First-principles data

Calculations on hexagonal MoCoP2 (molybdenum cobalt phosphide) [P63/mmc, no. 194] with r²SCAN yield a magnetic moment of 0.00 μB per atom.

With HSE, we obtain for tetragonal perovskite strontium tantalum oxynitride a magnetic moment of 0.00 μB per atom.